{"compound": "RbN4Br", "space_group": "P4/mmm", "method": "DFT-HSE06", "calculated minimum direct band gap [eV]": 3.92}
{"compound": "TlInI2", "space_group": "Fm-3m", "method": "HSE06+D3", "calculated minimum direct band gap [eV]": 1.93, "crystallographic density D_x [g/cc]": 6.77, "ΔE vs. competing phases [meV atom⁻¹]": 33}
{"compound": "BaPbBr3Cl", "space_group": "Pmn21", "method": "DFT-HSE06", "calculated minimum direct band gap [eV]": 4.33, "calculated SOC-corrected band gap [eV]": 3.58}
{"compound": "cubic perovskite KZnF3", "method": "DFT-HSE06", "calculated minimum direct band gap [eV]": 8.20}